DFT results

According to DFT-HSE06, trigonal Sn₅Sb₂Te₈ (P-3m1) has a calculated energy band gap of 0.24 eV.
At the GW (G0W0 from r2SCAN) level, orthorhombic yttrium orthoaluminate (start: r²SCAN) shows a calculated energy band gap of 8.26 eV.
At the r2SCAN+rVV10 level, monoclinic NbReO₄Cl₄ (Cm) shows a calculated energy band gap of 2.03 eV.
At the DFT-HSE06 level, MgPd3S6 (C2/m) shows a calculated energy band gap of 0.95 eV.